DFT results

Ge4TeS3 (space group Pm-3m)
functional: MACE-MPA-0 (machine-learned potential)
ΔHf: -0.12 eV atom⁻¹